1. amorphous SiO2 with 4.1 F per nm², ligand transfer F* + Si(CH3)4 → CH3* + SiF(CH3)3, which hands CH3 to a top Si atom (originally bonded to 3 O and 1 F), 1.45 nm² cell: ωB97M-V//r2SCAN+rVV10 (remark: r2SCAN+rVV10 missed its lab check on barriers; one patch of a glass that a learned potential made) activation energy from the adsorbed state 2.61 eV, transition state energy with respect to the separated reactants 2.09 eV, reverse activation barrier relative to the adsorbed products 2.73 eV, E$_{a}$,overall (largest rise from any state to a later one, incl. desorption) 2.61 eV
2. aqueous cleavage of the Si-O bond of Si(CH2SiH3)(OH)2-OSiH3 (a cluster model of a low-k film or a silane's monolayer) by OH⁻, 3 further explicit waters, etchant at 1 mol/L, associative path: ωB97M-V/SMD//B3LYP-D4 (remark: this method missed its lab check; the change with temperature is unreliable) effective activation Gibbs energy at 80 °C (maximum rise above the lowest preceding minimum, reactants included) 65.8 kJ/mol, log10 of the reaction rate per bond in 1/s from the Eyring equation at 80 °C with 1 M etchant 3.1